Calculated properties

1. double perovskite MnNiO6Sc2, (010) slab, film 5.3 angstroms in thickness: GGA-PBEsol (remark: not the ground state) surface formation energy 1.56 J m⁻²
2. orthorhombic CdHg4Se4Te (space group #44): SOGGA11 mean atomic volume 33.6 Å3/atom
3. monoclinic Cd4S4TeZn (space group #8), neutral missing Cd atom (site 1 of 4), supercell of 30 atoms: r²SCAN (remark: doubtful) calculated largest energy gap near the Fermi level 0.965 eV
4. Bi2STeI2, neutral Bi vacancy (next to 3 I, 2 S and 1 Te) in a sheet, 36-atom cell, from the pure elements: PET-OMat-S (machine-learned potential) formation energy E_f 2.03 eV
5. trigonal Hg5S3Se3Zn (space group #156), Sb at the S position (site 3 of 3), site fraction 1/9: HSE06 calculated electronic gap between occupied and empty levels 0.000 eV
6. VFe2Pt2 (space group C2/m): SevenNet-l3i5 (machine-learned potential) (remark: doubtful: it relaxed to a cell whose proportions differ from the given one's by over 8%; without LO-TO splitting) highest-frequency Γ mode without LO–TO splitting 272 cm^-1
7. Mo8P5 (space group Pm), neutral P vacancy (site 3 of 5), 26-atom cell, Mo-rich: PET-MAD-S 1.6 (machine-learned potential) formation energy E_f 1.24 eV
8. monoclinic AlAs4In5Sb2 (space group #6): r²SCAN heat of formation -0.34 eV per atom
9. trigonal C4NbSi2W (space group #156), N at the C position (next to 1 Si and 3 W), site fraction 1/16: HSEsol (remark: doubtful: the cell isn't fully relaxed) near-Fermi-level density of states (DOS, window half-width ≈ 0.4 eV) 0.189 states/eV per atom
10. orthorhombic Br5Fr4Rb (space group #71), (100) slab, film 10.2 angstroms in thickness: HISS ionisation energy 6.47 eV
11. rhombohedral Ga4Mn (space group #166), Pd at the Mn position, site fraction 1/6: MACE-MPA-0 (machine-learned potential) substitution energy 0.43 eV
12. tetragonal ordered Sc0.2Al0.8N (space group #119), neutral Al interstitial, 50-atom supercell, referenced to the pure elements: optPBE-vdW (remark: doubtful: it includes the strain energy of another functional's geometry) formation energy E_f 5.68 eV
13. hexagonal PtTe2Ti6 (space group #189): HSE06 near-Fermi-level density of states (DOS, window half-width ≈ 0.4 eV) 0.470 states/eV per atom
14. orthorhombic BiCsO5Sr2 (space group #71): HSE06 mean atomic volume 17.6 Å3/atom
15. trigonal Al4GaIn3N8 (space group #156), neutral missing Al atom (site 2 of 4), 48-atom supercell, referenced to the pure elements: PET-OMat-S (machine-learned potential) formation energy E_f 8.07 eV
16. hexagonal Al2Pt3Sc (space group #194), (10-10) slab, film 7.4 angstroms in thickness: GAM near-Fermi-level density of states (DOS, window half-width ≈ 0.2 eV) 0.694 states/eV per atom
17. YScIn2N4 (space group P21/m), La substituting for Y, 1 in 4: WC (remark: doubtful: it includes the strain energy of another functional's geometry) substitution energy 1.40 eV
18. trigonal Cd2MgS2Te (space group #156), (11-20) slab, film 10.6 angstroms in thickness: r²SCAN+D4+SOC (remark: doubtful: it includes the strain energy of another functional's geometry) surface formation energy 0.41 J m⁻²
19. SnGe3 (space group Cm), P substituting for Ge (site 4 of 12), 1 in 36: MS-B86bl (remark: doubtful: it includes the strain energy of another functional's geometry) substitution energy 0.61 eV
20. SmBi2O4Cl (space group P4/mmm): GGA-PBEsol near-Fermi-level density of states (DOS, window half-width ≈ 0.4 eV) 0.687 states/eV per atom, spin polarisation of the electronic states near the Fermi level 99.06 %, maximum spin magnetic moment on a single atom 4.964 μ_B
21. rhombohedral F6FrOs (space group #148), neutral missing F atom, supercell of 24 atoms: GGA-PBEsol net spin magnetic moment per cell 10 μ_B
22. hexagonal In2S4Zn (space group #164), Pb at the In position (6-fold site), site fraction 1/12: r²SCAN+D3(BJ) maximum spin magnetic moment on a single atom 0.175 μ_B
23. tetragonal Pd2V3 (space group #139), Ti at the vanadium position (13-fold site), site fraction 1/15: HSE06 near-Fermi-level density of states (DOS, window half-width ≈ 0.4 eV) 0.599 states/eV per atom
24. FeRh4Si2 (space group R-3m), (10-11) surface, 3.5 Å film: r²SCAN near-Fermi-level density of states (DOS, window half-width ≈ 0.2 eV) 0.519 states/eV per atom, maximum spin magnetic moment on a single atom 3.359 μ_B
25. orthorhombic CoIr3 (space group #44), (100) slab, film 8.1 angstroms in thickness: HSE12s (remark: doubtful) work function 4.68 eV
26. SnTe2 (space group P63mc), S substituting for Te (site 1 of 2), 1 in 16: optB88-vdW (remark: doubtful: it relaxed to a cell whose proportions differ from the given one's by over 8%) near-Fermi-level density of states (DOS, window half-width ≈ 0.4 eV) 0.643 states/eV per atom
27. monoclinic S2Se2SnTi (space group #12): rev-vdW-DF2 (remark: doubtful: it relaxed to a cell whose proportions differ from the given one's by over 8%) mean atomic volume 22.9 Å3/atom
28. tetragonal Nb2Si2Ti (space group #127), Al at the Si position, site fraction 1/12: optB88-vdW near-Fermi-level density of states (DOS, window half-width ≈ 0.4 eV) 0.374 states/eV per atom
29. tetragonal BaMgO2 (space group #129), (100) slab, film 5.9 angstroms in thickness: r²SCAN+D4 conduction band minimum below the vacuum level 1.14 eV
30. trigonal AsGa2InN2 (space group #156), neutral missing Ga atom (next to 4 As), 48-atom supercell, referenced to the pure elements: LDA (remark: doubtful: it includes the strain energy of another functional's geometry) formation energy E_f -0.07 eV
31. stannite-type CdCu2SiTe4: r²SCAN length of lattice vector a 6.175 Å, unit-cell edge length c 11.77 Å; vs observed: a = 6.12, c = 11.79 Å (tetragonal)
32. monoclinic HfSe4Te (space group #12), atomically thin sheet, thickness of 2 layers: TASK hole eff. mass (directional harmonic avg.) 0.261 m_e